DFT results

TlCuHfS<sub>3</sub>(110) surface (#63), 7.1 Å slab
functional: HSE06
ionization potential (IP): 5.62 eV

HgF2 (Fm-3m), (110) surface, 15.7 Å film
functional: BEEF-vdW
ionization potential (IP): 7.67 eV

Li2TiO3 (C2/c), (010) surface, 12.8 Å film
functional: PBEsol
ionization potential (IP): 6.43 eV

CrAsTe(100) surface (#29), 6.3 Å slab
functional: PBEsol
ionization potential (IP): 4.85 eV

Fr<sub>2</sub>PdBr<sub>6</sub>(111) surface (#225), 12.4 Å slab
functional: PBEsol
ionization potential (IP): 6.03 eV

CdZn<sub>4</sub>SeTe<sub>4</sub>(100) surface (#44), 4.3 Å slab
functional: r²SCAN+D3(BJ)
ionization potential (IP): 5.66 eV

ordered Rb<sub>0.4</sub>Na<sub>0.6</sub>Br(010) surface (#12), 4.5 Å slab
functional: HSE12s
ionization potential (IP): 6.74 eV

GeHfO3 (R3m), (11-20) surface, 8.6 Å film
functional: sX-LDA
ionization potential (IP): 6.27 eV

Ag<sub>2</sub>SnSe<sub>3</sub>(010) surface (#36), 11.0 Å slab
functional: HSE06
ionization potential (IP): 5.95 eV

BaSn<sub>2</sub>Te<sub>3</sub>(110) surface (#26), 8.2 Å slab
functional: LDA
ionization potential (IP): 4.45 eV

Ga3AlPAs3 (P3m1), (11-20) surface, 4.0 Å film
functional: r²SCAN+D4
ionization potential (IP): 5.87 eV

ZrSe2I2, Te substituting for Se (site 1 of 2) in a sheet, 1 in 12
functional: PBEsol
remark: doubtful
ionization potential (IP): 5.72 eV

CaZnPH(11-20) surface (#186), 7.9 Å slab
functional: PBEsol
ionization potential (IP): 4.13 eV

Ba<sub>2</sub>GeNAs(010) surface (#11), 10.4 Å slab
functional: optPBE-vdW
ionization potential (IP): 3.19 eV

YHOS(010) surface (#11), 7.7 Å slab
functional: HSE06
ionization potential (IP): 5.65 eV

Na<sub>2</sub>CrF<sub>4</sub>(010) surface (#14), 18.7 Å slab
functional: HSEsol
ionization potential (IP): 4.46 eV